a collision-limit estimate on CCSD(T)//PBE0-D3(BJ) predicts that the gas-phase reaction SbH2(iPr) → SbH2 + iPr (remark: not checked against measurements) has an upper-limit estimate of log10(k_∞ / s⁻¹) at T = 200 °C of -5.2, an upper-limit estimate of log10(k_∞ / s⁻¹) at T = 300 °C of -1.1 and an upper-limit estimate of log10(k_∞ / s⁻¹) at T = 400 °C of 1.8.
optB88-vdW//rev-vdW-DF2 predicts that the reaction cyclo[C(CHC)CHCHCHCHCH]* → cyclo[C(CHC)CHCCHCHCH]* + H* on Ru(0001) (remark: not checked against measurements) has a reaction energy E_rxn, non-interacting separate adsorbates of 0.38 eV.